First-principles data

[HSE] PtMo₁₂Si₃ (space group Pmmm, No. 47), neutral carbon interstitial (Cᵢ), vs. pure elements, 32 atoms/cell (remark: doubtful: it includes the strain energy of another functional's geometry): formation enthalpy = 2.8 eV
[PET-MAD-S 1.6 (machine-learned potential)] Tl₂MgSiSe₄ (space group I4̄2m, No. 121): min. optical phonon freq. at Γ (imag. as negative) = 12.00 1/cm
[LDA] MoNb₂Te₆ (space group C2/m, No. 12), two-dimensional (2D) nanosheet, 1 ML (remark: doubtful): electron work function = 5.0 eV
[MVS] CrInO₂ (space group R3̄m, No. 166), (112̄0) slab, 9.0 Å thick: conduction band minimum below the vacuum level = 3.4 eV
[PBEsol+D3(BJ)] ordered Ba₀.₅Sr₀.₅Se₀.₅Te₀.₅ (space group R3m, No. 160), (112̄0) slab, 11.6 Å thick: ionization potential (IP) = 3.9 eV
[optB86b-vdW] Ni₂RuCoSi₂ (space group Pmn2₁, No. 31): net magnetic moment μ = 0.2 Bohr magnetons per atom
[PBE0] Se₂S (space group P2₁, No. 4): theoretical largest gap near EF = 2.911 eV, theoretical E_gap (HOMO-LUMO) = 2.911 eV
[TASK] Sr3Ti2SnO9 (space group P-3m1), neutral O vacancy (next to 2 Ti), 30-atom cell: theoretical largest gap near EF = 2.077 eV, theoretical E_gap (HOMO-LUMO) = 0.000 eV
[r²SCAN] LiRhGa2 (space group Fm-3m), Pd substituting for Rh, 1 in 8: substitution energy E_sub = 0.2 eV
[SOGGA] InPd₂Ti₂ (space group P4/mbm, No. 127), (100) slab, 3.7 Å thick (remark: doubtful: it includes the strain energy of another functional's geometry): specific surface energy = 1.9 J m-2
[HSE] AgLaCs₂I₆ (space group P3̄m1, No. 164), (101̄0) slab, 21.7 Å thick: theoretical band gap = 3.5 eV
[SevenNet-0 (machine-learned potential)] PtAu15 (space group P-6m2): bulk elastic modulus = 141 GPa
[r²SCAN] Au₂MgCa (space group P4/mmm, No. 123), (110) slab, 4.8 Å thick: specific surface energy = 0.7 J m-2
[r²SCAN] Ga2AlN2P (space group Imm2), neutral Al vacancy, 30-atom cell: total magnetization of the cell = 1 μ_B, largest atomic spin magnetic moment = 0.297 μ_B
[HSE] rock salt hafnium(IV) carbide, gallium replacing hafnium (GaHf), 1 of 16 replaced: density of electronic states g(E) within roughly 0.4 eV on either side of the Fermi level = 0.163 states/eV per atom
[r²SCAN] SnGa₂Co₂ (space group P3̄m1, No. 164), (0001) slab, 4.9 Å thick: specific surface energy = 1.5 J m-2
[GGA-PBEsol] Hf3Zr2C2N3 (space group I4mm), neutral N vacancy (site 3 of 3), 50-atom cell, from the pure elements: formation enthalpy = 3.5 eV
[PET-OMat-S (machine-learned potential)] Al₅Mo (space group R3̄c, No. 167), nickel replacing aluminum (NiAl) (next to 9 Al and 3 Mo), 1 of 40 replaced: substitution energy E_sub = 0.0 eV
[HLE17] ordered Hf₀.₅Zr₀.₅Mo₂O₈ (space group C2, No. 5): harmonic mean of the directional hole effective masses = 2.300 mₑ
[HSE] MoNb₂ZrS₈ (space group P3m1, No. 156), bismuth replacing niobium (BiNb) (site 1 of 2), 1 of 6 replaced: density of electronic states g(E) within roughly 0.4 eV on either side of the Fermi level = 0.236 states/eV per atom, spin polarisation of the electronic states near the Fermi level = -15.84 %, largest atomic spin magnetic moment = 0.661 μ_B
[r²SCAN] FeSi-type AlPd, zinc replacing palladium (ZnPd), 1 of 16 replaced (remark: doubtful): substitution energy E_sub = 1.3 eV
[MACE-MPA-0 (machine-learned potential)] Zr4AlN3 (space group P63/mmc), C substituting for N (site 1 of 2), 1 in 18: substitution energy E_sub = 1.2 eV
[GGA-PBEsol] Ni2CuAl3 (space group P4/mmm) (remark: without LO-TO splitting): highest phonon wavenumber at q = 0 (without LO–TO splitting) = 363 1/cm
[GGA-PBEsol] Sn₂NiCu₃Ag₂ (space group Pm, No. 6), neutral silver-on-copper antisite defect (AgCu) (site 3 of 3), periodic cell with 32 atoms: density of electronic states g(E) within roughly 0.4 eV on either side of the Fermi level = 0.364 states/eV per atom